- Cs2 H5 K1 O1 Zr1 in I4mm: r2SCAN hole mass (harmonic mean over directions) 1.661 m_e
- B2 O6 Si1 Zn1 in R-3: PBEsol (remark: doubtful) hole mass (harmonic mean over directions) 1.621 m_e
- Ga3AlSbAs3 in Pmm2: PBEsol hole mass (harmonic mean over directions) 0.081 m_e, shear modulus (Hill average) 38.11 GPa, Young's modulus (Hill average) 95.45 GPa, Poisson's ratio (Hill average) 0.252, Vickers hardness (empirical estimate) 5.754 GPa
- Ca3 Cl2 I1 In3 S3 in Cm: rVV10 hole mass (harmonic mean over directions) 0.605 m_e, shear modulus (Hill average) 10.85 GPa, Young's modulus (Hill average) 27.84 GPa, highest zone-centre vibration of the computed cell 252.6 cm⁻¹, energy of mixing from CaInSCl and CaInSI in the R3m structure 3.702 meV/atom, Poisson's ratio (Hill average) 0.282
- Ge1 Mg3 S4 in I-42m: TM hole mass (harmonic mean over directions) 0.899 m_e
- Li1 Nb1 Te2 in P63/mmc: LAK hole mass (harmonic mean over directions) 0.795 m_e
- Ag1 Li1 O4 Sr2 in P4/mmm: PBEsol+U+D3(BJ) hole mass (harmonic mean over directions) 0.970 m_e
- Au2 Ba1 S2 Se2 Sn1 in C2: r2SCAN hole mass (harmonic mean over directions) 0.596 m_e, shear modulus (Hill average) 10.29 GPa, Young's modulus (Hill average) 27.58 GPa, Poisson's ratio (Hill average) 0.341, longitudinal speed of sound in a polycrystal 2.580 km/s
- MgSiO3 in Ibam: LDA hole mass (harmonic mean over directions) 2.063 m_e
- NaSbTe2 in P4mm: r2SCAN (remark: doubtful: the gap is so narrow that the bands may be inverted) hole mass (harmonic mean over directions) 0.066 m_e
- Mg1 Mn1 Se2 in Cm: r2SCAN (remark: not the ground state) hole mass (harmonic mean over directions) 0.466 m_e, largest spin moment on one atom 4.503 μB
- Ti2Rh2AsP in P-4m2: r2SCAN hole mass (harmonic mean over directions) 0.550 m_e